Calculated properties

HSE06 gives an Ir₂NiGe₄(001) slab (C2/m, #12) (11.1-Å-thick slab) a work function φ of 4.75 eV. r2SCAN predicts that a Ru₂O₅(001) slab (C2/m, #12) (9.7-Å-thick slab) has a work function φ of 6.51 eV. PBEsol gives a (100)-oriented film of MnCo₄Ni₄ (approximately 11 Å thick, indexed in the ordered unit cell, with Pt on the outermost Ni sites) a work function φ of 5.09 eV. PBEsol predicts that a Ni₄Au₂Sn₇(001) slab (C2/m, #12) (8.2-Å-thick slab) has a work function φ of 4.72 eV. rMS-RPBEl gives a Ti₂Pt₂InBi(110) slab (I-42d, #122) (6.6-Å-thick slab) a work function φ of 4.00 eV. rev-vdW-DF2 gives an YSc₄(110) slab (I4/mmm, #139) (9.3-Å-thick slab) a work function φ of 2.94 eV. LDA gives the (110) surface of TaV2Ru (F-43m) (6.5 Å film) a work function φ of 4.53 eV. PBEsol gives a Ti₂Co(100) slab (I4/mcm, #140) (11.6-Å-thick slab) a work function φ of 3.16 eV.